Computed values

1. CaNi2In9 (P6/mmm): r2SCAN meta-GGA unscreened plasma energy of the conduction electrons 4.50 eV, lowest bulk plasmon energy 11.69 eV, localised surface plasmon Q factor (−ε$_{1}$/ε$_{2}$) for 633 nm light 0.71, solar-weighted absorptance of an optically thick sample 29 %, light transmittance τ$_{v}$ of a 10 nm layer 18 %, width of the hyperbolic region 0.00 eV